Calculated properties

Ni₆CuGe (P6̄m2, no. 187), neutral Ni-site vacancy (V_Ni) (site 1 of 2), supercell size: 24 atoms, reference: pure elements; PET-OMat-S (machine-learned potential); formation energy: 1.16 eV
MoWRu₅Cu (Amm2, no. 38); r2SCAN+SOC; density of states within about 0.4 eV of the Fermi level: 0.743 states/eV per atom
orthorhombic BiMnO₃ (100) surface, d_slab = 11.2 Å; r2SCAN+rVV10; net magnetic moment: 0.80 μB per atom
Fe₂CoGe (110) surface (F4̄3m, no. 216), d_slab = 8.0 Å; DFT (r2SCAN); net magnetic moment: 1.67 μB per atom
Zn₈S₃O₂SeTe₂ (Pmm2, no. 25); DFT (LDA); density of states within about 0.4 eV of the Fermi level: 0.118 states/eV per atom
β-Ga2Se3 (Cc), In substituting for Ga (site 2 of 2), 1 in 12; CAM-B3LYP; computed widest gap near the Fermi level: 4.572 eV; computed gap between filled and empty levels: 4.572 eV [expt.: undoped Ga2Se3 (β, Cc): band gap 1.98 eV (300 K, indirect, optical absorption)]
NbWMo2Te8 (P-6m2), As substituting for Te (site 4 of 4), 1 in 32; BEEF-vdW (remark: doubtful: the cells may differ in a second way, such as a distortion that only some of them made, so their differences needn't come from the stated change); density of states within about 0.4 eV of the Fermi level: 0.430 states/eV per atom
HfZrTi₂As₂ (Cmcm, no. 63); OFR2; density of states within about 0.4 eV of the Fermi level: 0.565 states/eV per atom
Ti₃Ni₄Si₄ (C2/m, no. 12), neutral Ti-site vacancy (V_Ti) (13-fold site), supercell size: 33 atoms; DFT (PBEsol); computed gap between filled and empty levels: 0.000 eV
La₂Ag₃GaAl₄ (P4̄m2, no. 115); DFT (LDA); density of states within about 0.4 eV of the Fermi level: 0.473 states/eV per atom
Zr₃RuO (Cmcm, no. 63); hybrid DFT (HSE06); computed band gap: 0.00 eV
Mg₆Pt₅Ag (001) surface (P2/m, no. 10), d_slab = 6.8 Å; r2SCAN+D3(BJ) (remark: doubtful); density of states within about 0.2 eV of the Fermi level: 0.292 states/eV per atom